Computed values

When ZnGeN₂ (#14) is calculated with PBEsol, the smallest first-neighbour distance of zinc is 1.976 Å and the first-shell Zn bond distance (max.) is 2.065 Å.
We ran PBEsol on Fe3AlH (Pm-3m) (-1.6% uniaxial strain along [110]) and found that its computed band gap is 0.00 eV.
We ran SevenNet-l3i5 (machine-learned potential) on CaCu2ZrSn2 (R3m) (remark: without LO-TO splitting) and found that its top zone-centre optical mode is 207 1/cm.
When TiCrO3 (R-3) is calculated with MACE-MPA-0 (machine-learned potential) (remark: without LO-TO splitting), the top zone-centre optical mode is 543 1/cm.
We ran LDA on ferroelectric LiNbO₃ and found that its direction-averaged hole mass m_h (harmonic mean) is 1.853 mₑ.
When PbHg₄SeTe₄ (#160) is calculated with HSE06, the computed band gap is 0.21 eV.
When zinc-blende ZnS (F-43m) (+0.8% biaxial strain in the (001) plane) is calculated with GLLB-SC, the electron effective mass is 0.20 mₑ. In the lab, unstrained ZnS (cubic, F-43m) shows an electron mass of 0.34 m_e.
When MnFe₂Ni₃ (#12) (-0.5% (100) biaxial strain) is calculated with r2SCAN, the DOS within ~0.4 eV of E_F is 0.631 states/eV per atom, the spin polarization ratio near the Fermi energy is -45.80 % and the largest on-site spin moment is 3.368 μ_B.
When MgTi₄O₈ (#166) (+1.5% (0001) biaxial strain) is calculated with PBEsol, the volume is 11.3 Å³/atom.
We ran PBEsol+D3(BJ) on GaBP₂ (#160) (+1.6% (0001) biaxial strain) and found that its min. optical phonon freq. at Γ (imag. as negative) is 116.7 1/cm.
We ran PBEsol on a two-dimensional (2D) nanosheet of Ta₃SnSe₈ (fixed Ti₃SnSe₈ cell) and found that its computed band gap is 0.00 eV.
We ran LDA on Cs₂ZnS₂ (#72) and found that its electron effective mass is 0.26 mₑ.
When CsRbFCl (P4/mmm) is calculated with PET-MAD-S 1.6 (machine-learned potential), the C44 is 6.26 GPa, the Hill-averaged Poisson ratio is 0.275, the longitudinal wave velocity of the polycrystalline aggregate is 3.032 km s⁻¹, the polycrystalline transverse sound velocity is 1.689 km s⁻¹ and the Debye characteristic temperature from elastic data is 172.4 K.
We ran MACE-MPA-0+D3(BJ) (machine-learned potential) on Ba₂ZrPbO₆ (#123) (remark: without LO-TO splitting) and found that its top zone-centre optical mode is 698 1/cm.
We ran PBEsol on SiO₂ (#64) ([010] axis strained uniaxially by +0.5%) and found that its energy difference ΔE with respect to the unstrained lattice is 0.049 meV per atom and its uniaxial stress σ (positive in tension) is 0.243 GPa.
We ran LDA on TiSiO₄ (#113) (fixed GeSiO₄ cell) and found that its computed smallest valence-to-conduction band gap at the same k-point is 1.552 eV.